TaNiSi (P$\bar{6}$2m) | GGA-PBE | theoretical density: 10.87 g/cm^3 | cohesion energy: 6.42 eV per atom | density of states at the Fermi level: 0.86 per eV per atom
Na$_{2}$CuP (P6$_{3}$/mmc) | HSE | calculated E$_{g}$ (direct): 0.53 eV
CsBeAlF6 (Pmmn) | the learned potential PET-MAD, at its own relaxed structure and not DFT's | V$_{atom}$ (MLIP): 15.02 Å³/atom | formation energy calculated with a machine-learned force field (MLFF): -3.557 eV per atom | energy above competing phases from a machine-learned potential: 29 meV per atom
ScSi2 (Cmcm) | r²SCAN | magnetization M: 0.00 μ_B/atom
GaSiSe (R$\bar{3}$m) | r2SCAN+rVV10 | V/N: 23.0 Å³/atom
SrNb2O6 (Pbcn) | r²SCAN | theoretical density: 5.07 g/cm^3 | energy relative to the most stable decomposition products: 13 meV per atom | cohesion energy: 6.64 eV per atom [expt.: SrNb2O6 (monoclinic, P21/c): density = 5.11 g/cm³ (298 K)]
Cs2PdTeO5 (Pm) | GGA-PBE | magnetization M: 0.00 μ_B/atom
RbCrCl$_{3}$ (Cc) | r2SCAN+U | maximum local magnetic moment: 3.45 μ_B | μ$_{0M}$: 0.00 T | energetic preference for ferromagnetism over the lowest-lying alternative ordering: -14 meV per magnetic atom